First-principles data

| compound | system | functional | remark | result |
|---|---|---|---|---|
| clean m-HfO2(-111) | surface O atom (bonded to 3 Hf, and to Ga of the adsorbate; 0.3 Å below the adsorbate-free surface's top heavy atom) beside the adsorbed product of the step GaEt3 → GaEt2* + Et*, coverage 0.76 per nm² | r2SCAN ΔSCF on r2SCAN+rVV10 geometries | its lab check passed, but had no case like this; the product may have lower forms | O 1s binding energy (referenced to the vacuum level of the adsorbate-free surface, calibrated to one measured line) 535.49 eV; O 1s binding energy shift relative to the substrate peak 0.00 eV; ΔBE_initial(O 1s) vs. substrate peak 0.01 eV; ΔBE_final(O 1s) vs. substrate peak -0.01 eV |
| hexagonal La2O3 with a bare (0001) surface | surface O atom (bonded to 3 La, and to Mo of the adsorbate; 0.3 Å above the adsorbate-free surface's top heavy atom) beside intact adsorbed MoO2Cl2, coverage 0.83 per nm² | r2SCAN ΔSCF on r2SCAN+rVV10 geometries | its lab check passed, but had no case like this; a little less sure, as it converged slowly | O 1s binding energy (referenced to the vacuum level of the adsorbate-free surface, calibrated to one measured line) 534.91 eV |
| (101) face of alpha-cristobalite SiO2 carrying 4.9 hydroxyls per square nanometre as single silanols | surface O atom (bonded to Si, and to Co of the adsorbate; 0.3 Å below the adsorbate-free surface's top heavy atom) beside the adsorbed product of the step O-Co(C5H5)* + H2O2 → O-Co(OOH)* + CpH (earlier: CoCp2 binds at O-H and loses Cp as CpH), coverage 0.61 per nm² | r2SCAN ΔSCF on r2SCAN+rVV10 geometries | its lab check passed, but had no case like this; the product may have lower forms | O 1s binding energy (referenced to the vacuum level of the adsorbate-free surface, calibrated to one measured line) 536.18 eV; O 1s binding energy shift relative to the substrate peak -1.79 eV; ΔBE_initial(O 1s) vs. substrate peak -1.17 eV; ΔBE_final(O 1s) vs. substrate peak -0.62 eV |
| hydroxylated monoclinic ZrO2(-111), with 4.5 bridging OH per nm² | surface O atom (bonded to 2 H and Zr; donating an H bond to O; 0.5 Å above the adsorbate-free surface's top heavy atom) beside reacted 2,2,6,6-tetramethyl-3,5-heptanedione (enol) (split into C11H19O2 (on Zr) and H (on O)), coverage 0.56 per nm² | HSE06 ΔSCF on r2SCAN+rVV10 geometries | its lab check passed, but had no case like this; other products may be lower | O 1s binding energy (referenced to the vacuum level of the adsorbate-free surface, calibrated to one measured line) 538.55 eV; O 1s binding energy shift relative to the substrate peak 3.92 eV |